Crystal & Space group & Case & Functional & Remark & Result \\
\hline
BaNiCu2 & R3m & - & DFT-r2SCAN & - & DOS within ~0.2 eV of EF 0.548 states/eV per atom; ⟨vF⟩ 5.055 10⁵ m/s \\
MgCu2WN4 & I-42m & - & DFT-HSE06 & - & DOS within ~0.2 eV of EF 0.395 states/eV per atom \\
Eu2Pt & Fm-3m & - & DFT-r2SCAN & - & DOS within ~0.2 eV of EF 1.829 states/eV per atom; ⟨vF⟩ 0.981 10⁵ m/s; spin polarization near the Fermi level 83.25 %; highest spin magnetic moment among all atomic sites 6.553 μB \\
Nb3Mo2Ru5 & P4/mmm & - & DFT-HSE06 & - & DOS within ~0.2 eV of EF 0.841 states/eV per atom \\
WAu4 & I4/m & +2% uniaxial strain along [100] & MGGAC & doubtful: the average over energy may be far from the value at the Fermi level itself, and can even change the other way & DOS within ~0.2 eV of EF 0.902 states/eV per atom \\
SnPt2S2Se4 & P3m1 & +2.4% uniaxial strain along [1-100] & vdW-DF & - & DOS within ~0.2 eV of EF 0.114 states/eV per atom \\
Fe2CoGe & P4/mmm & - & rVV10 & - & DOS within ~0.2 eV of EF 0.901 states/eV per atom; ⟨vF⟩ 1.908 10⁵ m/s; spin polarization near the Fermi level -63.17 %; Hill-averaged shear modulus GH 38.68 GPa; Hill-averaged Young's modulus 108.3 GPa; elastic modulus C11 205.4 GPa \\
Ti2Cu3 & I4/mmm & - & v2-sregTM & - & DOS within ~0.2 eV of EF 0.661 states/eV per atom; spin polarization near the Fermi level -17.26 %; highest spin magnetic moment among all atomic sites 0.381 μB \\
Pt7Pd & Fm-3m & - & DFT-r2SCAN & - & DOS within ~0.2 eV of EF 1.827 states/eV per atom \\
FePd2Ni & P2/m & - & MN15-L & - & DOS within ~0.2 eV of EF 0.775 states/eV per atom; ⟨vF⟩ 3.703 10⁵ m/s; spin polarization near the Fermi level -67.99 %; highest spin magnetic moment among all atomic sites 3.437 μB \\
Fe5Co2Ni & Cmm2 & - & SOGGA & - & DOS within ~0.2 eV of EF 1.135 states/eV per atom; spin polarization near the Fermi level -34.44 %; highest spin magnetic moment among all atomic sites 2.411 μB \\
Sr3C & Cmme & - & DFT-PBEsol & - & DOS within ~0.2 eV of EF 1.104 states/eV per atom \\
Ta3MoN2 & P3m1 & -3% biaxial strain in the (0001) plane & DFT-HSE06 & - & DOS within ~0.2 eV of EF 0.399 states/eV per atom; total energy per atom referenced to zero strain 20.40 meV/atom; mean in-plane normal stress in the tension-positive convention -7.383 GPa \\
ZrPtSi & P63mc & - & SCAN & - & DOS within ~0.2 eV of EF 0.224 states/eV per atom \\
Ti2CrMo & P4/mmm & on the lattice of V2CrMo & DFT-r2SCAN & - & DOS within ~0.2 eV of EF 0.922 states/eV per atom; ⟨vF⟩ 4.278 10⁵ m/s; spin polarization near the Fermi level -23.14 %; highest spin magnetic moment among all atomic sites 2.210 μB \\
Co3Cu & P-6m2 & +1.6% biaxial strain in the (0001) plane & WC & - & DOS within ~0.2 eV of EF 0.989 states/eV per atom; ⟨vF⟩ 2.732 10⁵ m/s; spin polarization near the Fermi level -63.73 %; highest spin magnetic moment among all atomic sites 1.626 μB \\